## dissociation of adsorbed Si2H6 into 2 adsorbed SiH3 on Mo(321) at a F precoverage of 10.8 nm⁻², surface cell area 1.11 nm²
optB88-vdW//rev-vdW-DF2 results
remark: not checked against measurements; an adsorbate has partly split; an adsorbed state may be short-lived; it may split as it lands; the layer rearranges into a higher form than its reference, and a lower one may exist
reaction energy relative to isolated adsorbed species, without coadsorbate interactions: -0.43 eV

## breakdown of Ti(C6H6)2(NH3) already adsorbed on N/Ti-terminated TiN(100) into Ti(C6H6)(NH3)* and C6H6*
optB88-vdW//rev-vdW-DF2 results
remark: this method puts whole depositions too far uphill
reaction energy relative to isolated adsorbed species, without coadsorbate interactions: -0.83 eV

## the reaction Zr(C2H5)Br3* → Zr(C2H4)Br3* + H* on Al-terminated D023-ZrAl3(110)
optB88-vdW//rev-vdW-DF2 results
remark: this method puts whole depositions too far uphill
reaction energy relative to isolated adsorbed species, without coadsorbate interactions: -0.05 eV

## reaction Rh(CH2CHCH2)3* + H* → Rh(CH2CHCH2)2* + CH3CHCH2* on the Rh(100) surface
r2SCAN+rVV10//rev-vdW-DF2 results
remark: this method puts whole depositions too far uphill; a bond is so stretched that an adsorbate may be little more than its pieces
reaction energy relative to isolated adsorbed species, without coadsorbate interactions: -0.33 eV

## silicon-rich amorphous SiN:H containing 13 at.% hydrogen (modeled as Si52N56H16), reaction Si-H + H2 → Si-H + H2 of one molecule with one Si-H bond, at one 1.48 Å Si–H bond selected for a low product energy, attacked Si coordinated by 2 H and 2 N, leaving H by 1 Si
rev-vdW-DF2 on r2SCAN+rVV10 geometries results
remark: the same calculation in r2SCAN+rVV10 missed its lab check on reaction energies; the glass is a bond-switching model; an exchange, so it measures only a rearrangement of the glass
energy change on reaction (starting from the free gas and the empty glass, by-product lost to the gas phase, negative if energetically favoured): 0.00 eV

## dried amorphous SiO2, with strained, exposed Si and 1.4 free OH per nm², reaction O-H* + WF6 → O-WF5* + HF (first ligand exchange), 1.45 nm² cell
HSE06-D3(BJ)//r2SCAN+rVV10 results
remark: not checked against measurements; one patch of a glass that a learned potential made
E(separated products) − E(separated reactants): -0.40 eV
reaction energy ΔE from non-interacting reactants to adsorbed products, desorption not included: -0.83 eV
desorption energy of the gas-phase product: 0.42 eV

## SiCl2-elimination step cyclo[C(CH2CH3)(SiCl2)CHCHCHCH]* → (EtCp)* + SiCl2* on a Ni/Si-terminated NiSi(010) slab (cell axes ordered b < a < c)
rev-vdW-DF2 results
remark: not checked against measurements
reaction energy relative to isolated adsorbed species, without coadsorbate interactions: -0.28 eV

## dissociation of adsorbed HfH(NH2)Cl2 into adsorbed Hf(NH2)Cl2 and H on the Hf/N-terminated HfN(100) surface
optB88-vdW//rev-vdW-DF2 results
remark: this method puts whole depositions too far uphill
reaction energy relative to isolated adsorbed species, without coadsorbate interactions: 1.08 eV

## reaction hfac* → CF2C(O)CHC(CF3)O* + F* on Al/Cu-terminated η2-CuAl(001) (axes b < c < a), hfac: hexafluoroacetylacetonate
r2SCAN+rVV10//rev-vdW-DF2 results
remark: not checked against measurements
reaction energy relative to isolated adsorbed species, without coadsorbate interactions: -1.89 eV

## surface decomposition of AlH2(acac)* to AlH(acac)* + H* on Pt(111), acac: acetylacetonate
r2SCAN+rVV10//rev-vdW-DF2 results
remark: this method puts whole depositions too far uphill; a pose with a barely broken bond is lower
reaction energy relative to isolated adsorbed species, without coadsorbate interactions: -3.08 eV

## Si(001) 2x1 (rest of the surface covered with H), reaction Br* + H* → HBr(g) (recombinative desorption) at facing atoms of two dimer rows (Si-Br and Si-H), 2.36 nm² supercell
HSE06-D3(BJ)//r2SCAN+rVV10 results
remark: not checked against measurements
energy of reaction including desorption of the gaseous product: 3.30 eV

## elementary step AlH(CH3)2* → AlH(CH3)* + CH3* on IrAl(110) (Al/Ir termination) precovered with 7.8 CH3 per nm², surface cell area 1.02 nm²
r2SCAN+rVV10//rev-vdW-DF2 results
remark: this method puts whole depositions too far uphill; an adsorbed state may be short-lived; the surface itself rearranges; the layer rearranges into a higher form than its reference, and a lower one may exist
reaction energy relative to isolated adsorbed species, without coadsorbate interactions: -0.10 eV

## glassy ZnSnO3, reaction Sn-O + H2 → Sn-H + H-O of one molecule with one Sn-O bond, on average for 3 bonds taken as representative
r2SCAN on r2SCAN+rVV10 geometries results
remark: the same calculation in r2SCAN+rVV10 missed its lab check on reaction energies; a learned potential made the glass; the search is unsure in glasses with a metal; reducing the cations instead may be far more favourable; many such bonds gave no path; at some sites the attacked bond doesn't fully break
E(product) − E(empty glass) − E(free molecule): 1.43 eV

## formation of 2 H* from surface-bound H2 on the (211) facet of Ir with an adlayer of 2.2 acetylacetonate ligands per nm², 1.82 nm² cell, acac: acetylacetonate
optB88-vdW//rev-vdW-DF2 results
remark: not checked against measurements; it may split as it lands
reaction energy relative to isolated adsorbed species, without coadsorbate interactions: -0.69 eV

## Ge(110) with a single fluorine atom chemisorbed on each first-layer germanium atom, etch step (*Ge)GeF3 + *Ge-F → *Ge + *Ge + GeF4(g) (GeF4 leaving, with a neighbour's F; once the site has reacted with 2 F2), 1.36 nm² surface cell
HSE06-D3(BJ)//r2SCAN+rVV10 results
remark: not checked against measurements; may include the relief of strain in an etched pit; other bonds change too
reaction energy to the adsorbed products, before desorption: 0.81 eV

## reaction Al(CH3)(Cp)* → Al(Cp)* + CH3* on Al/Ru-terminated RuAl(110)
rev-vdW-DF2 results
remark: this method puts whole depositions too far uphill; an adsorbate's ring lies on the surface, and has nearly left its metal
reaction energy relative to isolated adsorbed species, without coadsorbate interactions: 0.32 eV